Computed values

cubic dimagnesium stannide(111) surface, 15.6 Å thick film | RPBE (remark: doubtful: it includes the strain energy of another functional's geometry) | surface energy γ 0.38 J m-2
TiTaSi₂(100) surface in Immm, 7.1 Å thick film | DFT-PBE | surface energy γ 1.98 J m-2
PdFe(112̄0) surface in R3̄m, 6.8 Å thick film | DFT-PBE | surface energy γ 1.68 J m-2
zincblende aluminum monophosphide(110) surface, 9.7 Å thick film | RPBE+D3 | surface energy γ 1.08 J m-2
Re₂AlB₂(110) surface in Cmmm, 8.8 Å thick film | DFT (r2SCAN) | surface energy γ 3.01 J m-2
bronze-phase titanium(IV) oxide(001) surface, 19.0 Å thick film | SevenNet-l3i5 (machine-learned potential) | surface energy γ 0.43 J m-2 [lab value: TiO2 (rutile, P42/mnm): mean surface energy 2.2 J/m² (surface enthalpy)]
TiPdSi₂(010) surface in Pmc2₁, 4.8 Å thick film | optB88-vdW (remark: doubtful: it includes the strain energy of another functional's geometry) | surface energy γ 1.44 J m-2
NbSiC₂(112̄0) surface in R3m, 4.8 Å thick film | PET-OMAD-S (machine-learned potential) | surface energy γ 1.99 J m-2
FeNiP₄(110) surface in P2/m, 5.0 Å thick film | DFT-PBEsol (remark: doubtful) | surface energy γ 0.93 J m-2
barium metaantimonate (BaSb₂O₆) in P3̄1m, (112̄0)-oriented surface, 5.4 Å thick film | DFT-PBE | surface energy γ 0.81 J m-2
InAl2P3 in Cmc21, (100) surface, 17.9 Å film | PBE+D3(BJ) (remark: doubtful: it includes the strain energy of another functional's geometry) | surface energy γ 1.02 J m-2
IrCoAl₂(110) surface in P4/mmm, 4.1 Å thick film | MACE-MPA-0 (machine-learned potential) | surface energy γ 2.07 J m-2
delafossite YCuO₂(112̄0) surface in R3̄m, 5.3 Å thick film | PBE+U (remark: doubtful: it includes the strain energy of another functional's geometry) | surface energy γ 1.06 J m-2
rock-salt TiC in Fm-3m, (110) surface, 4.6 Å film | DFT-PBE (remark: doubtful: it includes the strain energy of another functional's geometry) | surface energy γ 3.69 J m-2 [lab value: TiC (Fm-3m): mean surface energy 1.19 J/m² (polycrystal)]
CaCdAsBr in P-6m2, (11-20) surface, 7.2 Å film | PBE+D3(BJ) | surface energy γ 0.24 J m-2
SiGeO₄(110) surface in I4₁md, 6.5 Å thick film | rigid-ion Morse (force field) | surface energy γ 1.87 J m-2
Cd2SSe in Pmc21, (010) surface, 7.3 Å film | DFT-PBEsol | surface energy γ 0.31 J m-2
CdZnS₂(112̄0) surface in R3m, 8.0 Å thick film | PET-OMat-S (machine-learned potential) | surface energy γ 0.32 J m-2
zincblende gallium mononitride(110) surface in F4̄3m, 4.8 Å thick film | DFT (r2SCAN) (remark: doubtful: it includes the strain energy of another functional's geometry) | surface energy γ 2.23 J m-2
rutile HfO2 in P42/mnm, (001) surface, 9.6 Å film | DFT-PBEsol | surface energy γ 1.81 J m-2
fct iron platinum(110) surface, 3.8 Å thick film | DFT-PBE (remark: doubtful: it includes the strain energy of another functional's geometry) | surface energy γ 2.04 J m-2
orthorhombic NiGe in Pnma, (100) surface, 5.3 Å film | MACE-MPA-0 (machine-learned potential) | surface energy γ 1.41 J m-2
CdIn2Se4 in I-42m, (101) surface, 10.4 Å film | MACE-MPA-0 (machine-learned potential) | surface energy γ 0.36 J m-2
AuCu in P-6m2, (11-20) surface, 5.7 Å film | MACE-MPA-0 (machine-learned potential) | surface energy γ 0.87 J m-2
NbW in Cmme, (010) surface, 4.5 Å film | DFT-PBEsol | surface energy γ 2.97 J m-2
NiCu₅(010) surface in C2/m, 15.1 Å thick film | EAM (force field) | surface energy γ 2.29 J m-2
Ta₂W(110) surface in P4/mmm, 6.9 Å thick film | DFT-PBE | surface energy γ 2.73 J m-2
ZrCuSiAs in P4/nmm, (100) surface, 7.3 Å film | RPBE (remark: doubtful: it includes the strain energy of another functional's geometry) | surface energy γ 1.48 J m-2
ScInN₂(010) surface in Pmmn, 6.9 Å thick film | SevenNet-0 (machine-learned potential) | surface energy γ 0.72 J m-2
In₃Ga₃Sb₂As₄(010) surface in Cm, 6.4 Å thick film | PET-OMat-S (machine-learned potential) | surface energy γ 0.48 J m-2
Al₂PAs(112̄0) surface in P3m1, 5.9 Å thick film | DFT (LDA) | surface energy γ 0.95 J m-2
GaVC₂(112̄0) surface in P6₃mc, 8.3 Å thick film | PET-OMAD-S (machine-learned potential) | surface energy γ 1.97 J m-2